When CuPd9Zr2 [P4/mmm] is calculated with DFT-r2SCAN, the absorptive part of the interband relative permittivity at 0.5 eV is 49, the absorptive part of the interband relative permittivity at 0.75 eV is 40, the absorptive part of the interband relative permittivity at 1 eV is 18, the absorptive part of the interband relative permittivity at 1.25 eV is 14, the absorptive part of the interband relative permittivity at 1.5 eV is 18 and the absorptive part of the interband relative permittivity at 2 eV is 36.